Simulation summary

When Cs2TeCl4I2 (space group I4/mmm) (under an applied pressure of 4.5 GPa) is calculated with DFT (PBEsol), the wavenumber of the lowest-lying optical phonon at the Brillouin zone centre (negative if imaginary) is 33.14 cm⁻¹, the direction-averaged optical dielectric constant is 6.449 and the static refractive index n(0) averaged over directions is 2.539.

We ran SCAN on PdSi (space group P4/nmm) and found that its density of states within about 0.2 eV of the Fermi energy is 0.230 states/eV per atom and its average v_F is 7.370 10⁵ m/s.